First-principles data

| crystal | space group | system | method | surface energy [J/m2] |
|---|---|---|---|---|
| Sc3Ni4Ge4 (scandium nickel germanide) | Immm | (121) face, outermost layer Ni, subsurface Ge | r2SCAN | 1.46 |
| K2InCl5·H2O | Pnma | (100) face, outermost layer Cl, subsurface O | r2SCAN | 0.27 |
| CrNb2Se4 (chromium niobium selenide) | C2/m | (20-1) face, outermost layer Se, subsurface Se and Nb | r2SCAN | 0.31 |
| YNi4As2 (yttrium nickel arsenide) | P42/mnm | (211) face, outermost layer Ni, subsurface NiAs | r2SCAN | 1.40 |